Simulation summary

PBEsol gives wurtzite AlAs (space group P63mc) a modulus of rigidity (Hill average) of 37.86 GPa, a modulus of elasticity (Hill average) of 96.68 GPa, a c11 of 128.0 GPa, a c12 of 50.60 GPa and a c13 of 36.67 GPa. Measurements on AlAs (F-43m) find a shear modulus of 44 GPa and a Young's modulus of 116 GPa.

PET-OMat-S (machine-learned potential) gives Ga5BAs6 (space group P3m1) a modulus of rigidity (Hill average) of 40.73 GPa, a modulus of elasticity (Hill average) of 101.2 GPa, a c11 of 121.4 GPa, a c12 of 39.92 GPa, a c13 of 30.64 GPa and a c33 of 145.4 GPa.

EAM (force field) gives CoNiCu (space group C2) a modulus of rigidity (Hill average) of 71.24 GPa, a modulus of elasticity (Hill average) of 186.4 GPa, a νH of 0.308, a polycrystalline P-wave velocity of 5.371 km/s, a transverse wave speed cT in a polycrystalline solid of 2.828 km/s and a Debye temperature ΘD from the average sound velocity of 420.1 K.

PW91 predicts that ordered Sc0.5Al0.5N (space group P4/mmm) has a modulus of rigidity (Hill average) of 169.2 GPa, a modulus of elasticity (Hill average) of 402.4 GPa, a c11 of 467.6 GPa, a c12 of 51.63 GPa and a c13 of 131.7 GPa.

PBEsol gives Al3P2Sb (space group P3m1) a modulus of rigidity (Hill average) of 37.24 GPa, a modulus of elasticity (Hill average) of 95.15 GPa, a c11 of 126.0 GPa, a c12 of 45.24 GPa, a c13 of 39.12 GPa and a c33 of 142.9 GPa.

rev-vdW-DF2 predicts that HfSSe (space group P3m1) has a modulus of rigidity (Hill average) of 25.82 GPa, a modulus of elasticity (Hill average) of 62.60 GPa, a c11 of 130.2 GPa, a c12 of 25.50 GPa and a c13 of 8.52 GPa.

MACE-MPA-0 (machine-learned potential) predicts that Y2TaNbO8 (space group C2) has a modulus of rigidity (Hill average) of 62.74 GPa, a modulus of elasticity (Hill average) of 164.0 GPa, a νH of 0.307, a polycrystalline P-wave velocity of 5.982 km/s, a transverse wave speed cT in a polycrystalline solid of 3.158 km/s and a Debye temperature ΘD from the average sound velocity of 449.9 K.

rev-vdW-DF2 predicts that B2NP (space group P-6m2) has a modulus of rigidity (Hill average) of 43.79 GPa, a modulus of elasticity (Hill average) of 113.2 GPa, a c11 of 438.3 GPa, a c12 of 228.7 GPa, a c13 of 0.17 GPa and a c33 of 32.94 GPa.

CHGNet 0.3.0 (machine-learned potential) predicts that NaCl-type ZnS has a modulus of rigidity (Hill average) of 30.25 GPa, a modulus of elasticity (Hill average) of 81.38 GPa, a c11 of 156.5 GPa, a c12 of 53.02 GPa, a c44 of 20.79 GPa and a νH of 0.345. As measured, ZnS (F-43m) has a Poisson's ratio of 0.28 (Cleartran). As measured, ZnS (phase not stated) has a Young's modulus of 75 GPa (single crystal). As measured, ZnS (β, F-43m) has a shear modulus of 31.2 GPa.

SevenNet-l3i5 (machine-learned potential) predicts that GdRuNiSi2 (space group I-4m2) has a modulus of rigidity (Hill average) of 55.12 GPa, a modulus of elasticity (Hill average) of 146.0 GPa, a c11 of 205.5 GPa, a c12 of 99.35 GPa, a c13 of 108.3 GPa and a c33 of 201.1 GPa.

MACE-MPA-0 (machine-learned potential) gives PbZn4Se5 (space group Imm2) a modulus of rigidity (Hill average) of 10.01 GPa, a modulus of elasticity (Hill average) of 28.01 GPa, a νH of 0.400, a polycrystalline P-wave velocity of 3.319 km/s, a transverse wave speed cT in a polycrystalline solid of 1.357 km/s and a Debye temperature ΘD from the average sound velocity of 153.6 K.

MACE-MPA-0 (machine-learned potential) gives Mg2SnSiO6 (space group R3) a modulus of rigidity (Hill average) of 84.72 GPa, a modulus of elasticity (Hill average) of 214.9 GPa, a c11 of 323.0 GPa, a c12 of 125.0 GPa, a c13 of 66.64 GPa and a c33 of 253.8 GPa.

revPBE+D3(BJ) gives wurtzite CdS (space group P63mc) a modulus of rigidity (Hill average) of 11.97 GPa, a modulus of elasticity (Hill average) of 33.59 GPa, a c11 of 74.66 GPa, a c12 of 52.71 GPa and a c13 of 45.50 GPa. In experiments on it, the shear modulus is 15 GPa (hexagonal, polycrystal, 293 K), the Young's modulus is 42 GPa (hexagonal, 293 K, polycrystal average from single-crystal data), the C11 is 81 GPa (wurtzite, single crystal, isothermal, static bending and torsion), the C12 is 58.1 GPa (wurtzite, 300 K) and the C13 is 48 GPa (greenockite, single crystal).

PET-MAD-S 1.6 (machine-learned potential) gives SrCd4La (space group F-43m) a modulus of rigidity (Hill average) of 31.61 GPa, a modulus of elasticity (Hill average) of 78.51 GPa, a c11 of 96.85 GPa, a c12 of 27.62 GPa and a c44 of 29.75 GPa.

PBE gives ordered InP0.5Sb0.5 (space group R3m) a modulus of rigidity (Hill average) of 22.44 GPa, a modulus of elasticity (Hill average) of 57.70 GPa, a c11 of 77.45 GPa, a c12 of 30.18 GPa, a c13 of 25.25 GPa and a c33 of 88.23 GPa.

rev-vdW-DF2 predicts that rock-salt GeSe has a modulus of rigidity (Hill average) of 43.42 GPa, a modulus of elasticity (Hill average) of 104.1 GPa, a c11 of 158.8 GPa, a c12 of 6.98 GPa, a c44 of 29.33 GPa and a νH of 0.199.

r²SCAN gives Ga3P2As (space group Imm2) (lattice parameters set to In3P2As values) (remark: doubtful) a modulus of rigidity (Hill average) of 34.43 GPa, a modulus of elasticity (Hill average) of 64.32 GPa, a νH of -0.066, a polycrystalline P-wave velocity of 4.247 km/s, a transverse wave speed cT in a polycrystalline solid of 3.094 km/s and a Debye temperature ΘD from the average sound velocity of 332.9 K.

PBEsol gives WRuSi (space group F-43m) a modulus of rigidity (Hill average) of 85.65 GPa, a modulus of elasticity (Hill average) of 230.0 GPa, a c11 of 324.5 GPa, a c12 of 203.0 GPa, a c44 of 107.8 GPa and a νH of 0.343.

PET-OMat-S (machine-learned potential) gives MgCdCo2O4 (space group P3m1) (remark: not the ground state) a modulus of rigidity (Hill average) of 25.21 GPa, a modulus of elasticity (Hill average) of 70.18 GPa, a c11 of 138.9 GPa, a c12 of 90.47 GPa, a c13 of 86.77 GPa and a c33 of 169.8 GPa.

PET-MAD-S 1.6 (machine-learned potential) gives zinc-blende Si0.5Ge0.5 (space group F-43m) a modulus of rigidity (Hill average) of 47.42 GPa, a modulus of elasticity (Hill average) of 118.3 GPa and an energy difference ΔE with respect to the P3m1 phase of -12.17 meV per atom.

PET-OMat-S+D3(BJ) (machine-learned potential) gives trigonal Te (space group P3121) a modulus of rigidity (Hill average) of 12.48 GPa, a modulus of elasticity (Hill average) of 33.33 GPa, a c11 of 44.73 GPa, a c12 of 20.60 GPa, a c13 of 37.96 GPa and a c33 of 54.36 GPa. In experiments on it, the shear modulus is 16 GPa (trigonal), the Young's modulus is 41 GPa, the C11 is 32.7 GPa (trigonal, single crystal, constant electric field), the C12 is 9.1 GPa (single crystal), the C13 is 25 GPa (trigonal, single crystal) and the C33 is 72.2 GPa (trigonal, adiabatic).

MACE-MPA-0 (machine-learned potential) predicts that Mn3Fe3GaGe (space group P4mm) has a modulus of rigidity (Hill average) of 52.79 GPa, a modulus of elasticity (Hill average) of 136.3 GPa, a c11 of 136.2 GPa, a c12 of 82.02 GPa, a c13 of 101.2 GPa and a c33 of 140.7 GPa.

LDA predicts that ZnO (space group P42/mnm) has a modulus of rigidity (Hill average) of 27.71 GPa, a modulus of elasticity (Hill average) of 78.41 GPa and an E − EWZ of 48.12 meV per atom. Experiment gives ZnO (hexagonal, P63mc) a shear modulus of 45 GPa (293 K, polycrystal average from single-crystal data) and a Young's modulus of 122 GPa (293 K, polycrystal average from single-crystal data).

EAM (force field) gives Pb (space group Fm-3m) a modulus of rigidity (Hill average) of 8.52 GPa, a modulus of elasticity (Hill average) of 24.02 GPa, a c11 of 49.52 GPa, a c12 of 42.32 GPa and a c44 of 14.96 GPa. Measurements on it find a shear modulus of 5.4 GPa (polycrystal, rolled), a Young's modulus of 16 GPa (thin rod), a C11 of 47.6 GPa (single crystal, 298 K), a C12 of 40.3 GPa (single crystal, 298 K) and a C44 of 14.98 GPa (fcc, single crystal, 296 K).